Calculated properties

| Crystal | Space group | Case | Theory | Remark | Result |
|---|---|---|---|---|---|
| wurtzite AlN with Nd on 8.33% of the cation sites | - | stress-free, one quasi-random Al44Nd4N48 cell, single domain | DFT-PBEsol | not checked against measurements | piezoelectric coefficient e33 1.63 C/m²; piezoelectric coefficient e31 -0.65 C/m²; piezoelectric coefficient e15 -0.40 C/m²; clamped-film piezoelectric coefficient e31,f -1.23 C/m² |
| the gas-phase ion-pair formation e⁻ + Mo(NtBu)2(NH2)2 → Mo(NtBu)(NH2)2⁻ + NtBu⁺ (rearranged) + e⁻ | - | - | r2SCAN-D4//ωB97X-D3(BJ) | not checked against measurements | thermodynamic threshold energy at 0 K 10.17 eV |
| the reaction Ni(acac)2(g) + 2/3 Si3H8(g) → NiSi2(s) + 2 CH3C(O)CHCCH2(g) + 5/3 H2(g) + 2 H2O(g) | - | acac: acetylacetonate | r2SCAN+rVV10//rev-vdW-DF2 | this method missed its lab check, putting depositions too far uphill | ΔE_rxn (electronic) 2.26 eV; Gibbs reaction energy at 200 °C, all gases at 1 bar each -0.80 eV; Gibbs reaction energy at 300 °C, all gases at 1 bar each -1.39 eV; Gibbs reaction energy at 400 °C, all gases at 1 bar each -1.99 eV |
| amorphous indium gallium zinc oxide with an atomic ratio of In:Ga:Zn = 1:3:2 | - | O atom (neighbours Ga at 1.83 Å (which has 4 O), In at 2.16 Å (5 O), In at 2.30 Å (5 O), In at 2.55 Å (4 O); 2.75 Å from the defect) at an O vacancy holding one H (charge -1; as H on metal; the missing O was bonded to 2 In, 1 Ga and 1 Zn; nearest metals Ga at 1.8 Å, In at 1.9 Å, Zn at 2.6 Å, In at 3.0 Å and Ga at 3.6 Å) | HSE06 ΔSCF on r2SCAN geometries | not checked against measurements; a learned potential made the glass; it may ionize in a larger cell; metals trap two of the electrons, and in HSE06 such forms are almost never as stable as charge +1; without the cell's charged background, about 0.2 eV higher per unit of positive charge | O 1s core-level binding energy shift relative to the O average in the defect-free film 0.41 eV |
| Ru2Al3 | I4/mmm | - | RPBE + Boltzmann transport | the same calculation in r2SCAN missed its lab check | electron mean free path λ along a at 295 K, from the ρλ product and the phonon-limited resistivity 19.6 nm; electron mean free path λ along c at 295 K, from the ρλ product and the phonon-limited resistivity 12.9 nm; λe along a (current-weighted, T = 295 K) 24.5 nm; current-weighted electron MFP along c at 295 K 13.2 nm |
| hydroxylated monoclinic ZrO₂(1̄11) surface (4.5 bridging OH/nm²) | - | S atom (in CH3O3S; bonded to 3 O and C) of reacted MeSO3H (split into CH3O3S (on Zr) and H (on O)), adsorbed at a surface density of 0.75 × 10¹⁴ per cm² | r2SCAN+rVV10 | other products may be lower | minimum bond distance r_min(S–O) 1.44 Å; maximum S–O bond length 1.50 Å; r(S-C) 1.76 Å; z coordinate relative to the highest non-hydrogen atom of the slab without adsorbate 1.3 Å |
| pristine NiAl (110) facet | - | C atom (bonded to 3 H and C; one of 2 alike) of intact adsorbed HNEt2, adsorbed at a surface density of 1.08 × 10¹⁴ per cm² | RPBE ΔSCF on r2SCAN+rVV10 geometries | its lab check passed, but had no case like this; the hole is probably overscreened in this small cell | binding energy of the C 1s photoemission line (zero at the Fermi level, calibrated using one measured line) 285.26 eV |
| cyclo[C(CHC)CCCHCH]* → CCHCHC(C)CHC* on Ru(0001) | - | - | harmonic transition-state theory on rev-vdW-DF2 | this method missed its lab check on barriers | log₁₀ of the forward rate constant kf (s⁻¹) at 200 °C 9.7; log₁₀ of the forward rate constant kf (s⁻¹) at 300 °C 10.5; log₁₀ of the forward rate constant kf (s⁻¹) at 400 °C 11.1; common logarithm of the rate constant of the back reaction in s⁻¹ at 300 °C 2.2 |
| thermal ALD cycle MoF₆ / purge / Zn(C₂H₅)₂ / purge for Mo on Mo(110) | - | doses: 10 Pa for 2 s then 100 Pa for 10 s, with 5 s purges | a mean-field microkinetic model on RPBE//rev-vdW-DF2 (worse than guessing on published processes) | this model missed its lab check; no growth of Mo, with solid MoF3 favoured; that may be false, as this functional puts deposition too far uphill | net growth per cycle of molybdenum at a deposition temperature of 300 °C 0.00 atoms/nm²; net growth per cycle of molybdenum at a deposition temperature of 400 °C 0.00 atoms/nm² |
| HfO₂ on InAs(001) (In-term.) | - | O atom (bonded to 3 Hf at 2.00 to 2.10 Å; 5.9 Å into the amorphous HfO2 from the interface) in a stack | HSE06 ΔSCF | atoms' shifts narrowly missed their lab check; one small model of the interface | O 1s CLS vs. mean BE inside a-HfO₂ 0.20 eV |
| NiCp(NO) adsorbed on Ni-terminated δ-Ni2Si(100) (axes b < a < c) | - | - | detailed balance with unit sticking on optB88-vdW//rev-vdW-DF2 | the same calculation in rev-vdW-DF2 missed its lab check on binding energies | log10(k_des/s⁻¹) at 200 °C -12.7; log10(k_des/s⁻¹) at 300 °C -7.4; log10(k_des/s⁻¹) at 400 °C -3.8 |
| amorphous Al2O3 with 7.2 OH per nm² | - | C atom (in CHO2; bonded to H and 2 O) of reacted HCOOH (split into CHO2 (on Al) and H (on O)), coverage 0.90 per nm² | PBEsol ΔSCF on r2SCAN+rVV10 geometries | not checked against measurements; one small patch, and a learned potential made the glass; the surface is metastable, as it has a lower form; other products may be lower; less sure, as electrons probably drifted into a level that the hole pulls down | C 1s core-level binding energy shift ΔEB referenced to C coordinated by H and 2 O in the free HCOOH molecule -1.61 eV |
| monoclinic HfO2 | P21/c | Ru migration by the interstitial mechanism, path: the lowest for long-range travel within one plane, charge +1 | hybrid DFT (HSE06) | not checked against measurements | migration barrier 3.22 eV; migration volume ΔVm = ∂Em/∂P 11.5 Å3 |
| GaAs | - | v_Ga-v_As pair, charge -1, spin 1/2, about Cs symmetry, nucleus: Ga with 3 As at 2.47 Å, with the most spin | hybrid DFT (HSE06) | this charge is never the stable one; the isotropic part lacks core polarization | A_iso(⁶⁹Ga) 1133 MHz; axial hyperfine coupling constant b of ⁶⁹Ga (with A∥ = a + 2b) 75.8 MHz |
| H₂* dissociation to 2 H* on Rh(111) pre-covered with 7.9 O atoms/nm² | - | surface cell area 1.01 nm² | rev-vdW-DF2 | the layer rearranges into a higher form than its reference, and a lower one may exist; the search may have missed a lower arrangement of the layer; getting through the layer probably has a higher barrier | dTS(H–H) of the breaking bond 1.23 Å; ν‡ (magnitude of the imaginary frequency, fixed slab) 750 1/cm; q_ads(TS), net Bader charge 0.03 e; zero-point vibrational energy correction to the forward reaction barrier -0.01 eV |
| single BN sheet placed on a single polar sheet of CuBiP₂Se₆ | - | polar layer strained into a √7×√7 on 1×1 coincidence cell at 19° rotation, with both its copper side and its dipole facing BN | r2SCAN+rVV10 | not checked against measurements | binding energy between the layers 15.45 meV Å⁻²; interlayer spacing d (between the facing atomic planes) 3.440 Å; out-of-plane electrostatic potential difference Δφ, vacuum above minus below 0.436 V; interlayer electron transfer (polar layer → BN) -5.83 ×10¹² cm⁻² |
| gas-phase reaction TeH(NHtBu) → Te + tBuNH2 | - | - | transition-state theory on r2SCAN-D4//PBE0-D3(BJ) | not checked against measurements; the products need a change of spin | lg(k∞/s⁻¹) at T = 200 °C -1.4; lg(k∞/s⁻¹) at T = 300 °C 1.2; lg(k∞/s⁻¹) at T = 400 °C 3.0 |
| CHNH₂* dissociation into NH₂* and CH* on the Hf/N-terminated HfN(100) surface | - | - | RPBE//rev-vdW-DF2 | the program warned about an electronic state | activation barrier relative to the adsorbed reactant 0.97 eV |
| a shorted capacitor of wurtzite GaN (0001) between Mo-ended MoN(0001) electrodes | - | 8 cation planes thick, NiAs-type MoN strained to fit the film, single domain, planes counted from the interface that the polarization points away from | r2SCAN+rVV10 | not checked against measurements; an interface reacted | local density of states at the Fermi energy in cation plane 1 0.054 per eV per cation; local density of states at the Fermi energy in cation plane 2 0.0048 per eV per cation; local density of states at the Fermi energy in cation plane 3 0.00079 per eV per cation; local density of states at the Fermi energy in cation plane 4 0.00015 per eV per cation; local density of states at the Fermi energy in cation plane 5 0.00028 per eV per cation; local density of states at the Fermi energy in cation plane 6 0.0017 per eV per cation |
| gaseous N2F2⁻ | - | doublet, in loosely held pieces, anion of: difluorodiazene | ωB97X-D3(BJ) | - | ZPVE 0.202 eV |
| single Cl-for-S substitution in a freestanding 2H-WS₂ monolayer strained in plane to εxx = εyy = −2% | - | - | r2SCAN+rVV10 | such values missed their lab check | trap level Et − Ev (1+/0) 1.31 eV; trap depth Ec − Et (1+/0) 0.79 eV; ε(+1/0) vs. vacuum -4.55 eV; trap level Et − Ev (0/1−) 2.02 eV; trap depth Ec − Et (0/1−) 0.09 eV; ε(0/-1) vs. vacuum -3.85 eV |
| the gas-phase dissociative ionization e⁻ + Ge(OH)(OtBu) → Ge(OtBu)⁺ + OH + 2 e⁻ | - | - | B2GP-PLYP-D3(BJ)//ωB97X-D3(BJ) | not checked against measurements | thermodynamic threshold energy at 0 K 10.58 eV |
| AlMe3 adsorbed on TiN(111), with a full layer of O in the places of the next N, and H on one O in three | - | molecular adsorption, coverage 1.08 nm⁻² | r2SCAN+rVV10 | not checked against measurements; an idealized termination; counts from the monomer, though the vapour can be largely dimers | adsorption energy (negative if bound) -1.70 eV |
| adsorbate-free hexagonal La₂O₃(0001) | - | surface O atom (bonded to 4 La; 1.1 Å below the adsorbate-free surface's top heavy atom) beside reacted acetic acid (split into C2H3O2 (on La) and H (on O)), adsorbed at a surface density of 0.83 × 10¹⁴ per cm² | HSE06 ΔSCF on r2SCAN+rVV10 geometries | its lab check passed, but had no case like this; other products may be lower; a little less sure, as it converged slowly | EB(O 1s) (adsorbate-free surface E_vac = 0, calibrated to one experimental line) 532.89 eV |